Calculated properties

Crystal  Symmetry  Case  Method  Result
MnPTe3  -  Si substitutional on P in a sheet, 1 in 6  DFT-PBE  cell parameter a 6.824 Å; height difference Δz between the highest and lowest atoms 3.620 Å; average distance from the dopant site to its 4 nearest neighbors 2.451 Å; change in the in-plane area per atom 0.179 %
trigonal NbWSe4  No. 164  -  r²SCAN+rVV10  cell parameter a 3.381 Å; c 26.07 Å
monoclinic PbCdBr4  No. 10  -  rev-vdW-DF2  cell parameter a 6.261 Å; b-axis lattice constant 4.156 Å; c 7.408 Å; ρ 5.508 g cm⁻³; average nearest-neighbour interatomic distance 2.863 Å; angle between the a and c axes of the conventional cell 91.13 °
Cu3N  Pm-3m  C substituting for N, 1 in 8  DFT-PBEsol  cell parameter a 3.774 Å; average distance from the dopant site to its 6 nearest neighbors 1.880 Å; relative change in volume per atom 0.089 %